Simulation summary

Task: estimate the r2SCAN+rVV10 result for wurtzite GaN with Be on 16.7% of the cation sites and Ti on 16.7% of the cation sites (stress-free, one quasi-random Ga32Be8Ti8N48 cell).
Answer: average effective coordination number of Ga 4.0, average bond length of Ga 1.940 Å, average effective coordination number of Be 3.8, average bond length of Be 1.802 Å, average effective coordination number of Ti 4.0 and average bond length of Ti 1.920 Å

Task: estimate the rev-vdW-DF2 result for Ir(C2H4)2Cp adsorbed on Ir(211) precovered with 5.5 H per nm² (1.82 nm² of surface per periodic cell).
Answer: total net Bader charge summed over the adsorbate atoms -0.29 e, work function shift upon adsorption -0.78 eV and highest harmonic wavenumber of the adsorbate 3021 cm-1

Q: What does HSE06-D3(BJ)//r2SCAN+rVV10 give for the etch step (*O)SiF3 + HF(g) → *OH + SiF4(g) (HF breaking the last Si-O back bond; once the site has reacted with 1 HF) on α-quartz SiO2(0001) with 9.7 F per nm² (1.44 nm² cell) (remark: not checked against measurements)?
A: The reactant adsorption energy (negative if bound) is -0.24 eV, the net energy change from isolated reactants to isolated products is -0.10 eV, the ΔE (separated reactants → adsorbed products) is -0.49 eV and the E_des of the gaseous product is 0.40 eV.

Q: What does r2SCAN+rVV10 give for adsorption system of SiH2Br2 on hydroxylated Al2O3(0001) (α phase), 15.3 bridging OH nm^-2 (undissociated, 0.73 molecules/nm²)?
A: The q_ads (Bader, net) is 0.05 e and the adsorbate-induced shift of the vacuum level is 1.34 eV.

Q: What does scalar-relativistic r2SCAN give for a single gas-phase pair of neutral Cl and Nb atoms (most stable electronic state found, plus sign indicates excess positive charge on the Nb side)?
A: The μ at 2 Å separation is 1.91 D.

Q: What does optB88-vdW//rev-vdW-DF2 give for WOF3 adsorbed on Si-terminated tetragonal WSi2(112) (remark: the same calculation in rev-vdW-DF2 missed its lab check; some starts fell apart, so it may be short-lived)?
A: The ΔE_ads (negative for stable adsorption) is -3.38 eV and the formation energy w.r.t. W(s) + HF(g) + H2O(g) + H2(g) is -3.69 eV.

Task: estimate the r2SCAN+rVV10 result for Y,W-codoped polar orthorhombic ZrO2 (Pca2₁) with 12.5% Y and 6.25% W on the cation sites (unstressed, one Zr26Y4W2O64 special quasi-random structure, single-domain, long axis labelled 1, positive 3 along the polarization relative to the fluorite parent phase) (remark: not checked against measurements).
Answer: d33 -3.3 pm/V, d31 -4.4 pm/V, d32 -3.1 pm/V, d15 -4.1 pm/V, d24 8.4 pm/V and thin-film piezoelectric coefficient d33,f along c, substrate-clamped -5.51 pm/V

Q: What does r2SCAN+rVV10 give for titanium-doped ZrO2, antipolar orthorhombic phase (Pbca), dopant concentration 6.25% of cation sites (Zr30Ti2O64 SQS supercell, one configuration, matched to the polar phase's (001) plane at +2% biaxial strain, own lowest-energy orientation) (remark: not checked against measurements)?
A: The calculated band-gap energy (counting any defect levels) is 3.4 eV.

Q: What does transition-state theory on RPBE//r2SCAN+rVV10 give for the reaction O-H* + AlCl3 → O-AlCl2* + HCl (first ligand exchange) on Si(100)-(2×1), with one OH and one H on each dimer, and every OH on the same side of the row (1.18 nm² cell) (remark: r2SCAN+rVV10 missed its lab check on barriers)?
A: The log_10 k(100 °C) for barrier crossing by the adsorbed reactant (k in s⁻¹) is 3.3, the log_10 k(200 °C) for barrier crossing by the adsorbed reactant (k in s⁻¹) is 5.3, the log_10 k(300 °C) for barrier crossing by the adsorbed reactant (k in s⁻¹) is 6.6 and the log_10 k(400 °C) for barrier crossing by the adsorbed reactant (k in s⁻¹) is 7.5.

Q: What does r2SCAN + T-matrix and Boltzmann transport give for a Se atom occupying a N lattice site in AlN (q = +1, without phonon-carrier scattering, orientational average) (remark: this method missed its lab check on dopants that give free carriers; the defect's scattering is probably a little low)?
A: The critical defect concentration for a 10% drop in κ_L at 300 K is 2.9e+18 cm⁻³ and the critical defect concentration for a 50% drop in κ_L at 300 K is 5.1e+19 cm⁻³.

Task: estimate the harmonic transition-state theory on optB88-vdW//rev-vdW-DF2 result for the reaction AlH2(Me-amd)* → AlH(Me-amd)* + H* on Al/Ir-terminated IrAl(110) (Me-amd: N,N'-dimethylacetamidinate) (remark: the same calculation in rev-vdW-DF2 missed its lab check on barriers).
Answer: log10 of the reaction probability per gas-surface collision at 300 °C 0.0

Task: estimate the RPBE on rescaled r2SCAN geometries result for an unsupported (110) film with a thickness of 0.61 nm, made of AlNi (space group Pm-3m) (slab of 3 atomic layers, ordered N adlayer (8.6 atoms/nm²) on the top surface, 300 K, transport along [001]) (remark: not checked against measurements).
Answer: ballistic conductance per unit width G/W 5.32 G₀/nm, G_ballistic/A 0.667 ×10¹⁵ S/m², ballistic conductance per unit area normalised by its bulk value 0.690, conductivity ratio σ/σ_bulk assuming equal, constant relaxation times 0.373 and G_bal/G_bal,clean along the same crystal direction 0.576

Task: estimate the r2SCAN+rVV10 result for layered hexagonal (held flat) AlN with Mg on 33.3% of the cation sites and Ta on 16.7% of the cation sites (stress-free, one quasi-random Al24Mg16Ta8N48 cell).
Answer: mean net Bader charge of Al 2.51 e, mean net Bader charge of Ta 2.55 e, mean net Bader charge of Mg 1.71 e and mean net Bader charge of N -2.25 e

Q: What does LAK on r2SCAN geometries give for a Ga atom (with a share of the trapped electrons; neighbours O at 1.87, 1.90 and 1.93 Å; nearest metal Zn at 2.53 Å; 1.55 Å from the defect) at an O vacancy (charge 0; the missing O was bonded to 1 Ga and 2 Zn; nearest metals Ga at 1.5 Å, Zn at 1.6 Å, Zn at 1.7 Å, Zn at 3.2 Å and Ga at 3.3 Å) in amorphous In-Ga-Zn-O (In:Ga:Zn = 1:1:2) (remark: such values missed their lab check; a learned potential made the glass)?
A: The ⁷¹Ga quadrupolar coupling constant C_Q is -7.6 MHz and the asymmetry parameter η of the electric field gradient tensor is 0.40.

Task: estimate the PBEsol + Boltzmann transport with a constant mean free path result for Mo5Ge3 (space group I4/mcm) (r2SCAN structure) (remark: not checked against measurements).
Answer: transverse orbital magnetoresistance ratio averaged over three axes for field times mean free path of 100 T nm 2.8 %, transverse orbital magnetoresistance ratio averaged over three axes for field times mean free path of 1000 T nm 63 %, ordinary (orbital) longitudinal magnetoresistance averaged over three axes at a field–mean-free-path product of 100 T nm 1.6 % and ordinary (orbital) longitudinal magnetoresistance averaged over three axes at a field–mean-free-path product of 1000 T nm 24 %

Q: What does RPBE on rescaled rev-vdW-DF2 geometries give for Zr in place of one Mo atom 1.1 Å below the Si-terminated tetragonal MoSi2(112) surface (remark: the same calculation in rev-vdW-DF2 missed its lab check on pure metals)?
A: The ΔE_sub (Zr from Zr(s), Mo to Mo(s)) is 0.30 eV and the energy of the impurity at this site relative to the same kind of site 5.0 Å deep (negative means more stable here) is -0.88 eV.